Computed values

formula & space group & system & functional & remark & result \\
\hline
Ni$_{5}$Si & P$\bar{6}$2m, no. 189 & - & PET-OMat-S (machine-learned potential) & - & elastic constant C$_{44}$ 48.52 GPa; Poisson's ratio (Voigt–Reuss–Hill average) 0.368; longitudinal wave velocity of the polycrystalline aggregate 5.923 km s⁻¹; polycrystalline shear wave velocity 2.708 km s⁻¹; Debye temperature Θ$_{D}$ from the average sound velocity 412.4 K \\
AgMg$_{2}$F$_{5}$ & Cmcm, no. 63 & (001) biaxial strain, ε = -1% & r²SCAN & - & E(ε) − E(0) 1.056 meV/atom; mean in-plane normal stress in the tension-positive convention -1.382 GPa \\
Sn$_{2}$AlPt$_{9}$ & P4/mmm, no. 123 & - & MACE-MPA-0 (machine-learned potential) & - & bulk modulus K 214 GPa \\
Nb7Co6 & R-3m & +1% uniaxial strain along [1-100] & r²SCAN & - & calculated VBM–CBM gap 0.00 eV \\
Y6NbSe12 & R-3 & - & MACE-MPA-0 (machine-learned potential) & - & elastic constant C$_{44}$ 15.81 GPa; Poisson's ratio (Voigt–Reuss–Hill average) 0.364; longitudinal wave velocity of the polycrystalline aggregate 3.426 km s⁻¹; polycrystalline shear wave velocity 1.586 km s⁻¹; Debye temperature Θ$_{D}$ from the average sound velocity 177.1 K \\
BaCa4Te3Se2 & Cm & - & r²SCAN+D4 & doubtful & electron effective mass m* 0.39 m_0 \\
Ga$_{2}$TiCd & P4/mmm, no. 123 & - & optB88-vdW & - & N(E) within ~0.2 eV of E$_{F}$ 0.380 states/eV per atom; average Fermi velocity 5.595 10⁵ m/s \\
AlCu$_{2}$Nb & P4/mmm, no. 123 & - & GGA-PBEsol & without LO-TO splitting & highest Γ-point phonon frequency 296 cm-1 \\